Simulation summary

Calculations on cubic HfS2 (Pa-3, No. 205) with GGA-PBE (remark: doubtful: it includes the strain energy of another functional's geometry) yield an energy relative to the octahedral (1T) structure of 262.0 meV/atom. Calculations on Ru6Ir (P-3m1) (at 1.5 GPa) with PW91 yield a volume of 13.9 Å³ per atom. Calculations on orthorhombic CsNaCl2 (Cmcm, No. 63) with revPBE+D3(BJ) yield a mean electron mass of 0.43 electron masses. Calculations on cubic Al4AsP3 (P-43m, No. 215) with GGA-PBE yield an elastic constant C44 of 58.26 GPa, a Poisson's ratio (Hill average) of 0.259, a Vickers hardness (empirical estimate) of 6.826 GPa, a longitudinal speed of sound in a polycrystal of 7.223 km/s, a transverse speed of sound in a polycrystal of 4.120 km/s and an elastic Debye temperature of 490.3 K.